Calculated properties

Calculations on an isolated sheet of Zn₂NCl (P3m1) (3 layers thick) with PBE+D3(BJ) (remark: doubtful) yield a vacuum work function of 3.2 eV.
Calculations on an YMnAs₂(100) slab (P4/nmm) (7.7 Å thick film) with RPBE yield a vacuum work function of 3.4 eV.
Calculations on an isolated sheet of AuSbS₂ (P4mm) (3 layers thick) with LDA (remark: doubtful) yield a vacuum work function of 5.3 eV.
With PBE, we obtain for a W₃Ge₂Si₄(100) slab (C2/m) (8.0 Å thick film) a vacuum work function of 4.5 eV.
With r2SCAN, we obtain for a WNbO₄(010) slab (Cmmm) (3.5 Å thick film) a vacuum work function of 5.1 eV.
With PBE, we obtain for a CoSe(101̄0) slab (P6₃/mmc) (12.3 Å thick film) a vacuum work function of 4.7 eV.
With LDA, we obtain for a NbAs₂(100) slab (C2/m) (8.1 Å thick film) a vacuum work function of 4.8 eV.
With r2SCAN, we obtain for the (111) surface of NaTl-type LiZn (Fd-3m) (3.5 Å film) a vacuum work function of 2.9 eV.
With PBEsol, we obtain for an AuCd₃(111) slab (Pm3̄m) (4.9 Å thick film) a vacuum work function of 4.2 eV.
Calculations on the (110) face of tetrataenite (NiFe) (5.2 Å thick film) with LDA yield a vacuum work function of 4.6 eV.
When NiSi2 (Fm-3m) is measured, the work function is 5.03 eV. With revPBE, we obtain for a fluorite-type NiSi₂(110) slab (11.4 Å thick film) a vacuum work function of 4.4 eV.
Calculations on a (0001) surface slab of Cu (ca. 8 Å thick) with PBEsol yield a vacuum work function of 4.9 eV.
Calculations on an Al₂Pd₃(110) slab (I4/mmm) (6.5 Å thick film) with PBE yield a vacuum work function of 4.8 eV.
Calculations on a B2 TiZn(110) slab (Pm3̄m) (13.2 Å thick film) with PBEsol yield a vacuum work function of 4.6 eV.
With PBEsol, we obtain for a (110) surface slab of CoSi₂ (t ≈ 8 Å, outermost Si atoms replaced with W) a vacuum work function of 5.2 eV.
With WC, we obtain for a (001) surface slab of NiO (ca. 8 Å thick) (remark: not the ground state; doubtful) a vacuum work function of 4.4 eV.
With PBEsol, we obtain for a TiCrSi₂(100) slab (Imm2) (8.9 Å thick film) (remark: doubtful) a vacuum work function of 3.8 eV.
Calculations on a TaRu₂Al(110) slab (P4/mmm) (4.4 Å thick film) with PBE yield a vacuum work function of 4.6 eV.
Calculations on an ordered NiSb₀.₅As₀.₅(112̄0) slab (P6̄m2) (7.5 Å thick film) with PBEsol yield a vacuum work function of 4.8 eV.
With PBEsol, we obtain for bismuth substituting for selenium in a sheet of PtSSe (on 1 of 12 sublattice sites) (remark: doubtful) a vacuum work function of 5.1 eV.
Calculations on an ordered Hf₀.₅Ti₀.₅Si(110) slab (P2₁/m) (12.0 Å thick film) with r2SCAN yield a vacuum work function of 3.3 eV.
Calculations on a (101) surface slab of Ni₂TlS₂ (t ≈ 7 Å, outermost S atoms replaced with Te) with PBEsol yield a vacuum work function of 4.4 eV.
Measurements on NbN (phase not stated) find a work function of 3.92 eV. With PBEsol, we obtain for the (110) surface of NbN (I41md) (4.1 Å film) a vacuum work function of 2.9 eV.
With LDA, we obtain for Bi substituting for Te (site 5 of 6) in a sheet of InSb3Te6 (1 in 12) (remark: doubtful) a vacuum work function of 4.8 eV.